Ba<sub>2</sub>Ca<sub>2</sub>Sb<sub>2</sub>S in I4/mmm by HSE06 => net spin moment 0.00 μ_B/atom
Cu<sub>2</sub>MgGeSeS<sub>3</sub> in Cm by r²SCAN => mean atomic volume 20.0 Å³ per atom
K<sub>3</sub>Cu<sub>3</sub>P<sub>2</sub> in R-3m by r2SCAN+rVV10 => formation energy from the elements -0.40 eV per atom
LaYO2(O2) in Cm by r²SCAN => lattice thermal conductivity along the most conductive direction at 600 K (BTE, r2SCAN) 4.48 W/m·K
MnFe<sub>6</sub>Si in Cmmm, (011) facet by r²SCAN => γ<sub>surf</sub> 2.30 J/m^2
trirutile-type nickel tantalate by HSE06 => calculated energy band gap 4.43 eV
BiMnAlO<sub>5</sub> in Pbam, gap: HSE06, wavelength: 589, thickness: 500 by r2SCAN+U with independent particles and HSE06's gap, where absorption reaches 1 per μm (remark: by direct transitions alone, 0.46 eV above the indirect gap) => absorption onset (α = 1 μm⁻¹) 2.60 eV
zircon-type LuPO4 in I41/amd, (100) surface by r²SCAN => ionisation energy 7.70 eV